DFT-r2SCAN run on amorphous InGaZnO4, In atom (bonded to 5 O; 2.78 Å from the defect) at interstitial H (charge -1; as a hydroxyl; nearest metals Ga at 2.3 Å, In at 2.8 Å, In at 2.9 Å, In at 3.2 Å and In at 3.3 Å) (remark: such values missed their lab check, which had only other elements; a learned potential made the glass; it may ionize in a larger cell; metals trap two of the electrons, and in HSE06 such forms are almost never as stable as charge +1; the sign means little, as η is near 1) finished: quadrupole coupling C_Q of ¹¹⁵In = 279 MHz, field-gradient asymmetry η = 0.92